DFT results

Ta7WGe16 (P222) was studied in r²SCAN, where its E<sub>f</sub> equals -0.1 eV per atom.
Within r²SCAN, W<sub>2</sub>Ni<sub>7</sub>Pd (C2/m, #12) is found to have an E<sub>f</sub> of 0.0 eV per atom.
Within r²SCAN, La<sub>2</sub>O<sub>3</sub> (P-4m2, #115) is found to have an E<sub>f</sub> of -3.5 eV per atom. In the lab, La2O3 (P-3m1) shows a formation enthalpy of -1794.1 kJ/mol (298 K).
Ca6Ga2As2Se5 (R-3m) was studied in r2SCAN+rVV10, where its E<sub>f</sub> equals -1.8 eV per atom.
Within r²SCAN, K<sub>2</sub>La<sub>2</sub>Zr<sub>3</sub>O<sub>10</sub> (P2<sub>1</sub>/c, #14) is found to have an E<sub>f</sub> of -3.4 eV per atom.
Within r²SCAN, K<sub>4</sub>LiFeSi<sub>2</sub>O<sub>8</sub> (Pca2<sub>1</sub>, #29) is found to have an E<sub>f</sub> of -2.4 eV per atom.
Within HSE06, Cu<sub>2</sub>HgSnTeS<sub>3</sub> (Cm, #8) is found to have an E<sub>f</sub> of -0.3 eV per atom.
La2Ti2Si2O11 (P21/c) was studied in r²SCAN, where its E<sub>f</sub> equals -3.4 eV per atom.
Within r²SCAN, Pd<sub>2</sub>VO<sub>6</sub> (P4<sub>2</sub>/mnm, #136) is found to have an E<sub>f</sub> of -1.2 eV per atom.
Within r²SCAN, CaCrO<sub>3</sub> (Pnma, #62) is found to have an E<sub>f</sub> of -2.7 eV per atom.
LiCu<sub>3</sub>SiTe<sub>2</sub>Se<sub>2</sub> (Pnma, #62) was studied in r²SCAN, where its E<sub>f</sub> equals -0.4 eV per atom.
Within r²SCAN, LiCrHfS<sub>4</sub> (Imma, #74) is found to have an E<sub>f</sub> of -1.5 eV per atom.